DFT results

When the etch step (*NH)3SiF + HF(g) + HF(g) → (*NH)2SiF2 + *NH2 + HF(g) (HF breaking the Si-N back bond, with a second HF as the proton's relay; NH in place of three of the site's O neighbours) on hydroxylated α-cristobalite SiO2(101) with 4.9 single silanols per nm² (1.63 nm² surface cell) is calculated with transition-state theory on r2SCAN+rVV10 (remark: this method missed its lab check on barriers; a higher saddle may lie on the way; the products lie above the transition state; the saddle covers only a later part of the step), the log10 of the kinetic constant in s⁻¹ for the adsorbed molecule passing over the barrier at 25 °C is 4.6, the log10 of the kinetic constant in s⁻¹ for the adsorbed molecule passing over the barrier at 250 °C is 8.0 and the log10 of the kinetic constant in s⁻¹ for the adsorbed molecule passing over the barrier at 600 °C is 9.8.